Calculated properties

At the r2SCAN+rVV10 level, a neutral Te atom on Si's site in H-covered Si(001)-2×1, strained by −1.5% in its plane (2.29 nm² cell) (remark: includes a rearrangement of the surface) shows a mean bond length of Te to its host neighbors in the third layer below a dimer row of 2.56 Å.